Computed values

PBE0 gives the sulfur-fluorine pair (S$_{O}$–F$_{O}$) in monoclinic Ga$_{2}$O$_{3}$ a (+3/+1) CTL above the VBM of 1.63 eV.
r²SCAN+rVV10 predicts that a Ba$_{3}$ZrS$_{5}$(1 1 0) slab (I4/mcm) (outermost layer a half-occupied layer of Ba$_{2}$S$_{2}$, subsurface BaS$_{2}$, from the bulk band edges) has an IP of 4.6 eV.
r²SCAN with HSE06 band edges gives substitutional nitrogen on the oxygen site (N$_{O}$) in PdB$_{2}$O$_{4}$ (I$\bar{4}$2d) (16e site (0.07, 0.66, 0.25)) a PL FWHM (300 K, hole capture, initial charge -1) of 0.55 eV.
r²SCAN+rVV10 with HSE06 band edges gives substitutional nitrogen on the tellurium site (N$_{Te}$) in CaLaAgTe$_{3}$ (P2$_{1}$/m) (2e site (0.58, 0.25, 0.34)) (remark: further charges may be stable) a (+1/−1) CTL above the VBM of 0.11 eV and a (+1/−1) CTL below the CBM of 1.14 eV.
r²SCAN+rVV10 predicts that a C$_{12}$H$_{6}$Li$_{2}$O$_{4}$(0 0 1) slab (P2$_{1}$/c) (outermost layer H, subsurface O, from the bulk band edges) has an IP of 5.9 eV.
r²SCAN with HSE06 band edges predicts that an oxygen monovacancy (V$_{O}$) in La$_{2}$(SeO$_{3}$)$_{3}$ (Pnma) (on the 8d position, fractional coordinates 0.07, 0.04, 0.85) (remark: further charges may be stable) has a ZPL of the conduction-band-to-defect transition (initial charge state +1) of 2.86 eV, a relaxation energy E$_{rel}$ (electron capture, initial charge +1) of 1.05 eV, an average phonon energy for electron capture in charge state +1 of 63 meV, a Huang–Rhys factor (lower bound) for electron capture in the +1 charge state of 16.8, a classical barrier for electron capture by multiphonon emission at a center of charge +1 of 0.78 eV and an emission peak energy for radiative electron capture in charge state +1 of 1.81 eV.
r²SCAN+rVV10 predicts that a self-trapped electron in Tc3Se4I (P21/c) (remark: no self-trapped carrier was found) has a polaron stabilization energy of 0.00 eV.
HSE06 gives substitutional fluorine on the oxygen site (F$_{O}$) in ZnMo$_{2}$O$_{7}$ (P2$_{1}$) (Wyck. 2a, frac. coords. 0.25 0.79 0.41) a (+1/0) CTL above the VBM of 3.43 eV and a (+1/0) CTL below the CBM of 1.43 eV.
r²SCAN gives a WMo$_{3}$(1 0 0) slab (Fm$\bar{3}$m) (outermost layer a half-occupied layer of Mo, subsurface WMo) a surface formation energy of 3.8 J m⁻².
r²SCAN+rVV10 with HSE06 band edges gives a cadmium monovacancy (V$_{Cd}$) in Cd$_{4}$Te$_{2}$SeS (I$\bar{4}$2m) (remark: further charges may be stable) a ZPL of the conduction-band-to-defect transition (initial charge state -1) of 0.75 eV, a relaxation energy E$_{rel}$ (electron capture, initial charge -1) of 0.17 eV, an average phonon energy for electron capture in charge state -1 of 16 meV, a Huang–Rhys factor (lower bound) for electron capture in the -1 charge state of 10.5, a classical barrier for electron capture by multiphonon emission at a center of charge -1 of 0.50 eV and an emission peak energy for radiative electron capture in charge state -1 of 0.58 eV.
r²SCAN predicts that the (0001) surface of Dy2Co7B3 (P6/mmm) (ending in DyCo2 over 3 Co) has a vacuum work function of 3.9 eV.
r²SCAN predicts that a TiNiSi-type MnNiGe(0 0 1) slab (outermost layer Mn, subsurface Ge) has a surface formation energy of 1.7 J m⁻².
r²SCAN predicts that Mg on Zr's site next to Sr on Zr's site in monoclinic ZrO2 (P21/c) (remark: the host may rearrange around Mg_Zr–Sr_Zr(0)) has a metastable (0/−1) CTL above the VBM of 0.29 eV.
r²SCAN+rVV10 gives an Ag$_{2}$BeSnSe$_{4}$(0 0 1) slab (I$\bar{4}$2m) (outermost layer a half-occupied layer of Ag, subsurface 2 Se, from the bulk band edges) an IP of 4.8 eV.
r²SCAN+rVV10 with HSE06 band edges predicts that K on Ba's site in rock-salt BaSe (Fm-3m) (in the growth that favours it most) (remark: further charges may be stable) has a formation energy with the Fermi level at midgap of -0.08 eV.
r²SCAN predicts that a neutral oxygen monovacancy (V$_{O}$) in Cu$_{2}$Sc$_{2}$O$_{5}$ (Pna2$_{1}$) (4a site (0.12, 0.21, 0.55), O-rich conditions) has an unrelaxed E$_{form}$ of 3.65 eV and a change in net magnetisation of 2 μ_B.
r²SCAN gives the (010) surface of YAu3Si2 (C2/m) (ending in YAu3Si2 over YAu3Si2) a mean in-plane tensile surface stress of 1.2 N/m.
HSE06 gives the sulfur-carbon pair (S$_{O}$–C$_{O}$) in baddeleyite-type HfO$_{2}$ (remark: the host may rearrange around C_O–S_O(+8); C_O–S_O(+8) may not be converged; the host may rearrange around C_O(+6); C_O(+6) may not be converged; a level of C_O–S_O may be missing) a complex binding energy (> 0 is attractive) for C$_{O}$ (q = +6) + S$_{O}$ (q = +2) → (C$_{O}$-S$_{O}$) (q = +8) of -1.04 eV.
r²SCAN+rVV10 predicts that a neutral iodine monovacancy (V$_{I}$) in Gd$_{7}$RuI$_{12}$ (R$\bar{3}$) (Wyckoff site 18f, x = 0.05, y = 0.19, z = 0.84, I-rich chemical potential) has a ΔE$_{f}$ of 3.2 eV.
r²SCAN with HSE06 band edges gives substitutional phosphorus on the germanium site (P$_{Ge}$) in half-Heusler TiPtGe (F$\bar{4}$3m) (at the chemical potential limit most favorable to the defect) (remark: further charges may be stable) a charge-state +1 formation energy (E$_{F}$ at the VB maximum) of -0.32 eV and a charge-state 0 formation energy (E$_{F}$ at the VB maximum) of 1.29 eV.
r²SCAN+rVV10 with HSE06 band edges gives F on Se's site in CaCdSn2Se4 (P2/m) (site 2n at 0.25 0.5 0.24, in the growth that favours it most) a formation energy with the Fermi level at midgap of 0.71 eV.
r²SCAN with HSE06 band edges predicts that antisite silicon on the nitrogen sublattice (Si$_{N}$) in Ca$_{4}$SiN$_{4}$ (P2$_{1}$/c) (4e site (0.4, 0.53, 0.6)) (remark: further charges may be stable) has a (+3/+2) CTL above the VBM of 0.04 eV, a (+3/+2) CTL below the CBM of 2.43 eV, a (+2/+1) CTL above the VBM of 0.70 eV, a (+2/+1) CTL below the CBM of 1.76 eV, a (+1/0) CTL above the VBM of 1.39 eV and a (+1/0) CTL below the CBM of 1.07 eV.
HSE06 gives interstitial Br in NaBr·2H2O (P21/c) a (+1/0) CTL above the VBM of 1.99 eV, a (+1/0) CTL below the CBM of 3.75 eV, a (0/−1) CTL above the VBM of 2.15 eV and a (0/−1) CTL below the CBM of 3.59 eV.
r²SCAN with HSE06 band edges predicts that substitutional samarium on the strontium site (Sm$_{Sr}$) in SrMgF$_{4}$ (Cmc2$_{1}$) (at the chemical potential limit most favorable to the defect) (remark: further charges may be stable) has a charge-state +1 formation energy (E$_{F}$ at the VB maximum) of -6.73 eV.
r²SCAN with HSE06 band edges gives substitutional niobium on the silicon site (Nb$_{Si}$) in Cd$_{2}$Si$_{2}$AsP$_{3}$ (C2) (at the chemical potential limit most favorable to the defect) a charge-state +1 formation energy (E$_{F}$ at the VB maximum) of 1.46 eV, a charge-state 0 formation energy (E$_{F}$ at the VB maximum) of 2.22 eV, a charge-state -1 formation energy (E$_{F}$ at the VB maximum) of 3.78 eV and a charge-state -2 formation energy (E$_{F}$ at the VB maximum) of 6.30 eV.
r²SCAN predicts that a SrMg$_{4}$Au(1 0 0) slab (Pmma) (outermost layer a half-occupied layer of Mg, subsurface SrMgAu) has a vacuum work function of 3.2 eV.
r²SCAN+rVV10 gives the (101) surface of δ-GeS2 (I41/acd) (ending in S over S and Ge) an E$_{SS}$ − E$_{V}$ (filled surface states) of 0.47 eV, a bulk CBM minus lowest unoccupied surface-state energy of 0.26 eV and a mean in-plane tensile surface stress of 0.0 N/m.
r²SCAN with HSE06 band edges predicts that a calcium monovacancy (V$_{Ca}$) in Ca$_{2}$PtSnO$_{6}$ (P2$_{1}$/c) (at the chemical potential limit most favorable to the defect) (remark: further charges may be stable) has a formation energy with the Fermi level at midgap of 2.52 eV.
r²SCAN gives a Ti$_{2}$V$_{3}$C$_{4}$(3 1 $\bar{2}$) slab (C2/m) (outermost layer Ti$_{2}$V$_{3}$C$_{4}$, subsurface Ti$_{2}$V$_{3}$C$_{4}$) a mean in-plane tensile surface stress of 3.6 N/m.
r²SCAN predicts that a dilute Si solute in epsilon-Ti2N (P42/mnm) (remark: it replaces N) has an E$_{sol}$ at the solubility limit of 3.14 eV and a volume change of the host lattice of 17.0 Å³ per solute atom.
HSE06 gives a monoclinic CuNb$_{2}$O$_{6}$(0 1 1) slab (P2$_{1}$/c) (outermost layer O, subsurface O and O, from the bulk band edges) an IP of 7.7 eV.
r²SCAN gives an AgCuCdSiSe$_{4}$(0 0 1) slab (I$\bar{4}$) (outermost layer Cu (out of AgCu), subsurface 2 Se, from the bulk band edges) an E$_{vac}$ − E$_{CBM}$ of 4.4 eV.